Simulation summary

| formula | symmetry | system | functional | result |
|---|---|---|---|---|
| Zn<sub>4</sub>Cd<sub>2</sub>S<sub>3</sub>TeSe<sub>2</sub> | Cm | - | r2SCAN meta-GGA | alloy formation enthalpy from the Cm parent compounds Cd<sub>2</sub>Zn<sub>4</sub>S<sub>3</sub>Te<sub>3</sub> and Cd<sub>2</sub>Zn<sub>4</sub>S<sub>3</sub>Se<sub>3</sub> 16.77 meV/atom |
| lanthanum palladium germanide (LaPd<sub>2</sub>Ge<sub>2</sub>) | I4/mmm | (100) surface, 8.7 Å thick | DFT (PBEsol) | surface energy σ 1.32 J m-2 |
| lanthanum yttrium oxide (LaYO<sub>3</sub>) | P3m1 | (11-20) surface, 7.6 Å thick | HSE06@PBE | valence band maximum below the vacuum level 5.39 eV |
| AuCuSn<sub>8</sub> intermetallic | C222 | (010) surface, 5.8 Å thick | r2SCAN meta-GGA | density of electronic states g(E) within roughly 0.2 eV on either side of the Fermi level 0.410 states/eV per atom |